r²SCAN+D4 gives Zn$_{2}$Se$_{2}$·5H$_{2}$O [C2] a total magnetic moment per atom of 0.00 Bohr magnetons per atom.

r2SCAN meta-GGA gives SnAgY [P6$_{3}$mc] a total magnetic moment per atom of 0.00 Bohr magnetons per atom.

r2SCAN meta-GGA gives CdRh$_{4}$Y [F-43m] a total magnetic moment per atom of 0.00 Bohr magnetons per atom.

r2SCAN meta-GGA predicts that Ni2ZnB [P21/m] has a total magnetic moment per atom of 0.00 Bohr magnetons per atom.

GGA-PBEsol gives Os$_{2}$W$_{8}$C$_{7}$ [R-3m] a total magnetic moment per atom of 0.00 Bohr magnetons per atom.

r²SCAN+rVV10 gives CsSnBr3 [P21/c] a total magnetic moment per atom of 0.00 Bohr magnetons per atom.

r²SCAN+rVV10 gives TcLaSrN$_{4}$ [P2$_{1}$/c] a total magnetic moment per atom of 0.00 Bohr magnetons per atom.

r2SCAN meta-GGA gives FeAl [P4/mmm] a total magnetic moment per atom of 0.00 Bohr magnetons per atom.

HSE06 hybrid DFT gives MgBa$_{2}$K$_{3}$Sb$_{3}$ [Amm2] a total magnetic moment per atom of 0.00 Bohr magnetons per atom.

r2SCAN meta-GGA gives Ra2PbO4 [C2/m] a total magnetic moment per atom of 0.00 Bohr magnetons per atom.

r2SCAN meta-GGA predicts that CdPtZr$_{6}$ [Pm-3] has a total magnetic moment per atom of 0.00 Bohr magnetons per atom.

r2SCAN meta-GGA gives CoReTaGe [F-43m] a total magnetic moment per atom of 0.00 Bohr magnetons per atom.